Computed values

MnThI6 (space group R-3) by r2SCAN+U => V/N 49 Å³ per atom
CsIr(PO4)2 (space group C2/m) by HSE => net magnetic moment μ 0.0 Bohr magnetons per atom
VMnRhGa (space group I-4m2) by r²SCAN => maximum local moment m_max 3.33 μ_B, saturation magnetization 0.34 T, abs(P(EF)) 43 %
Mg2ZnP2 (space group P3m1) by LAK => calculated bandgap 1.6 eV
Nb3Si2O8 (space group R3m) by the learned potential PET-MAD, at its own relaxed structure and not DFT's => V (MLIP-relaxed) 11.02 Å³ per atom, formation energy (MLIP relaxation, no DFT) -2.610 eV atom⁻¹, energy above the hull after geometry optimization with a machine-learning force field alone 109 meV atom⁻¹
Zr2TcFe (space group Fm-3m) by r²SCAN => E_form -0.2 eV atom⁻¹
NaFe2AsN (space group Cmcm), double counting: fixed, kelvin: 600 by PBEsol+DMFT at 600 K with a fixed double counting => percentage of magnetic-ion-derived states at the poorer edge of the DMFT gap Eg, reported as 0 if Eg is zero or set by a wide band 0.0 %
antiperovskite Lu3AlC (space group Pm-3m) by r²SCAN => shear modulus 81.9 GPa, Young's modulus of elasticity 191 GPa
InN3 (space group I4/mcm) by r²SCAN => E_form 0.5 eV atom⁻¹
FeV2O5 (space group P1) by r2SCAN+U => E_form -2.2 eV atom⁻¹
Cs2CrI4 (space group P2_1/m) by r2SCAN+rVV10 (remark: the magnetic order is undecided) => maximum local moment m_max 3.58 μ_B, saturation magnetization 0.14 T, E(lowest non-FM order) − E(FM) 0.0 meV per magnetic atom
Tb2BeS4 (space group Pm) by r2SCAN+rVV10 => E_form -1.9 eV atom⁻¹